DFT results

r2SCAN+rVV10 gives the (110) surface of Cu2HgSnTe3S in Cm (ending in Te over Cu) a work function Φ of 5.46 eV.